* C₂H₆ on the mixed aluminum/nickel-terminated NiAl (110) surface: rev-vdW-DF2 (remark: this method missed its lab check on binding energies) harmonic free energy of adsorption at 10 Pa and 200 °C 0.75 eV, harmonic free energy of adsorption at 10 Pa and 300 °C 0.93 eV, harmonic free energy of adsorption at 10 Pa and 400 °C 1.11 eV
* HCN on Si-terminated MnP-type RhSi(011), axes b < a < c: optB88-vdW//rev-vdW-DF2 (remark: the same calculation in rev-vdW-DF2 missed its lab check on binding energies) harmonic free energy of adsorption at 10 Pa and 200 °C 0.23 eV, harmonic free energy of adsorption at 10 Pa and 300 °C 0.48 eV, harmonic free energy of adsorption at 10 Pa and 400 °C 0.73 eV